Computed values

When the (101) surface of LiAg2VO4 (space group I-42m) is calculated with DFT-r2SCAN, the surface energy γ is 0.6 J/m2.
When the (11-22) surface of AuHg2 (space group P63/mmc) (another cut) is calculated with r2SCAN+rVV10 (remark: perhaps lowered by a distortion), the surface energy γ is 0.5 J/m2.
When the (100) surface of PrScS3 (space group Pnma) is calculated with DFT-r2SCAN, the surface energy γ is 0.8 J/m2.
Measurements on CaO (Fm-3m) find a mean surface energy of 1.31 J/m² (heat of solution). We ran DFT-r2SCAN on the (150) surface of orthorhombic CaO (space group Cmcm) and found that its surface energy γ is 0.8 J/m2.
We ran r2SCAN+rVV10 on the (311) surface of orthorhombic Tb5Ag2Sb (space group Fmmm) and found that its surface energy γ is 1.2 J/m2.
We ran DFT-PBEsol on the (10-10) surface of hexagonal MgMo3N4 (space group P63mc) and found that its surface energy γ is 2.2 J/m2.
We ran DFT-r2SCAN on the (101) surface of AgAl2F7 (space group Imma) and found that its surface energy γ is 0.7 J/m2.
When the (110) surface of triclinic NaWS3 (space group P-1) is calculated with r2SCAN+rVV10, the surface energy γ is 0.2 J/m2.
When the (01-15) surface of rhombohedral NiGaSn (space group R-3m) (without spin polarization) is calculated with DFT-r2SCAN, the surface energy γ is 0.9 J/m2.
When the (11-1) surface of monoclinic GaSbO4 (space group P21/c) is calculated with DFT-r2SCAN, the surface energy γ is 1.2 J/m2.
We ran r2SCAN+rVV10 on the (110) surface of tetragonal Zr2As (space group I4/mmm) and found that its surface energy γ is 1.7 J/m2.
We ran DFT-r2SCAN on the (110) surface of triclinic Gd3CuO6 (space group P-1) and found that its surface energy γ is 0.9 J/m2.
When the (0001) surface of trigonal CaLaLuO2F4 (space group P3m1) is calculated with DFT-r2SCAN, the surface energy γ is 0.4 J/m2.
When the (010) surface of monoclinic Al3O4(OH) (space group Cc) is calculated with DFT-r2SCAN, the surface energy γ is 2.0 J/m2.
When the (01-12) surface of delafossite CuCoO2 (space group R-3m) (without spin polarization) is calculated with r2SCAN+U, the surface energy γ is 1.4 J/m2.
We ran DFT-r2SCAN on the (01-15) surface of rhombohedral Sm2SnSb (space group R-3m) and found that its surface energy γ is 0.9 J/m2.
When the (100) surface of NaCrF6 (space group P42/mcm) is calculated with r2SCAN+U+rVV10, the surface energy γ is 0.3 J/m2.
When the (010) surface of monoclinic CoAl3O6 (space group Pc) (without spin polarization) is calculated with DFT-r2SCAN, the surface energy γ is 3.6 J/m2.
When the (001) surface of orthorhombic TlReO4 (space group Pbcn) is calculated with r2SCAN+rVV10, the surface energy γ is 0.2 J/m2.
When the (211) surface of cubic Ac3O4 (space group I-43d) is calculated with DFT-r2SCAN, the surface energy γ is 0.1 J/m2.
We ran DFT-r2SCAN on the (0001) surface of Hf4In3C2 (space group P63/mmc) and found that its surface energy γ is 0.7 J/m2.
When the (10-17) surface of BaSrTeSe (space group R3m) is calculated with r2SCAN+rVV10, the surface energy γ is 0.6 J/m2.
When the (221) surface of cubic TcN (space group Pm-3m) is calculated with DFT-r2SCAN, the surface energy γ is 2.1 J/m2.
When the (10-1) surface of monoclinic Cs2Cu2MgI6 (space group P21/m) is calculated with r2SCAN+rVV10, the surface energy γ is 0.2 J/m2.